Simulation summary

crystal & symmetry & case & theory & remark & result \\
\hline
wurtzite gallium nitride & - & Be atom occupying a Ga lattice site neighboring a Mn atom occupying a Ga lattice site, charge +1, Cs symmetry, local vibrational mode: the 3rd highest of 3 found about its light atoms, in a phonon gap & r2SCAN meta-GGA & its lab check passed, but had no case like this & isotope shift of the harmonic wavenumber (¹⁵N in place of ¹⁴N at a nearby N) -6.1 cm-1 \\
monoclinic HfO2 & P21/c & Ta on Hf's site next to interstitial H, charge -1, C1 symmetry, local vibrational mode: the highest of 3, mainly a stretch of Ta-H & r2SCAN meta-GGA & - & isotope shift of the harmonic wavenumber (D in place of the defect's H) -510.8 cm-1; harmonic H/D wavenumber ratio (D in place of the defect's H) 1.406 \\
zinc-blende Si0.5Ge0.5 & F-43m, cubic & B atom occupying a Si lattice site neighboring a Sb atom occupying a Si lattice site, an ordered alloy, charge 0, Cs symmetry, local vibrational mode: the 2nd highest of 3 & r2SCAN meta-GGA & - & isotope shift of the harmonic wavenumber (¹⁰B in place of ¹¹B at the defect's B) 24.6 cm-1 \\
zinc-blende gallium arsenide & - & B atom occupying a Ga lattice site neighboring the H interstitial, charge +1, Cs symmetry, local vibrational mode: the 6th highest of 6, a bend or wag of H across its bonds to As and Ga & r2SCAN meta-GGA & the structure may be metastable in r2SCAN & isotope shift of the harmonic wavenumber (D in place of the defect's H) -100.5 cm-1; harmonic H/D wavenumber ratio (D in place of the defect's H) 1.321 \\